Si4GeC3 (No. 215), neutral vacant Ge site, supercell size: 32 atoms; r2SCAN (remark: doubtful); DOS within ~0.4 eV of E_F: 0.152 states/eV per atom
CSi3 (No. 115), substitutional Al on the Si site (next to 4 Si), 1/24 substitution; PBEsol; DOS within ~0.4 eV of E_F: 0.237 states/eV per atom
Ti2GaAs3 (P-6m2); revPBE; DOS within ~0.4 eV of E_F: 0.481 states/eV per atom
NbW3Se8 (No. 6); GFN1-xTB (tight binding) (remark: doubtful: it relaxed to a cell whose proportions differ from the given one's by over 8%); DOS within ~0.4 eV of E_F: 0.397 states/eV per atom
ilmenite TiFeO3 (R-3), Mn substituting for Ti, 25% Mn; r2SCAN; DOS within ~0.4 eV of E_F: 0.300 states/eV per atom; spin polarization P close to the Fermi level: -82.25 %; net magnetic moment of the simulation cell (spin only): 19 Bohr magnetons; maximum local spin moment: 3.768 Bohr magnetons
Si2GeSn (No. 156), substitutional Ga on the Si site (next to 3 Si and 1 Sn), with 25% gallium; revTPSS; DOS within ~0.4 eV of E_F: 0.209 states/eV per atom
CdCoO2 (No. 166); PBEsol; DOS within ~0.4 eV of E_F: 0.758 states/eV per atom; spin polarization P close to the Fermi level: -92.29 %; maximum local spin moment: 2.518 Bohr magnetons
Cd2SSe (No. 166); LDA; DOS within ~0.4 eV of E_F: 0.143 states/eV per atom
Cu2Ag4GaSn (No. 38); r2SCAN; DOS within ~0.4 eV of E_F: 0.289 states/eV per atom
InGaAsSb (No. 156), substitutional Pb on the Ga site, 1/9 substitution; TPSS; DOS within ~0.4 eV of E_F: 0.172 states/eV per atom
TiZr2N3 (P-3m1), neutral N vacancy (next to 6 Zr), 24-atom cell; PBE; DOS within ~0.4 eV of E_F: 0.407 states/eV per atom
Hf3NbN4 (Pm-3m); PBEsol; DOS within ~0.4 eV of E_F: 0.378 states/eV per atom
PtTl2 (No. 140); r2SCAN; DOS within ~0.4 eV of E_F: 0.400 states/eV per atom
SrPd2As2 (No. 139), substitutional Sn on the As site, 1/10 substitution; rSCAN; DOS within ~0.4 eV of E_F: 0.423 states/eV per atom
CuO (cupric oxide) (No. 131), neutral O self-interstitial, supercell size: 32 atoms; r2SCAN; DOS within ~0.4 eV of E_F: 0.502 states/eV per atom
6R-calcium disilicide (No. 166), substitutional Sn on the Si site (site 1 of 2), 1/16 substitution; r2SCAN (remark: doubtful); DOS within ~0.4 eV of E_F: 0.146 states/eV per atom
rock-salt hafnium carbide, substitutional Ge on the C site, 1/16 substitution; r2SCAN+rVV10; DOS within ~0.4 eV of E_F: 0.133 states/eV per atom
Co3NiFe4 (Im-3m); PBE; DOS within ~0.4 eV of E_F: 0.917 states/eV per atom; spin polarization P close to the Fermi level: -65.70 %; maximum local spin moment: 2.797 Bohr magnetons
NbSiC2 (No. 156), substitutional Y on the Nb site (site 2 of 3), 1/9 substitution; PBE; DOS within ~0.4 eV of E_F: 0.301 states/eV per atom
HfTaTi2O8 (No. 12); LAK; DOS within ~0.4 eV of E_F: 0.213 states/eV per atom; spin polarization P close to the Fermi level: 87.07 %; maximum local spin moment: 0.446 Bohr magnetons
TaInS2 (No. 156), substitutional Br on the S site, 1/18 substitution; LDA; DOS within ~0.4 eV of E_F: 0.332 states/eV per atom
Mo3ReS4Te4 (Pm), neutral S interstitial, 24-atom cell; LDA; DOS within ~0.4 eV of E_F: 0.227 states/eV per atom
Pt (platinum); PW91; DOS within ~0.4 eV of E_F: 1.564 states/eV per atom
L11 PtCu, neutral Pt antisite on the Cu site, supercell size: 32 atoms; r2SCAN; DOS within ~0.4 eV of E_F: 0.530 states/eV per atom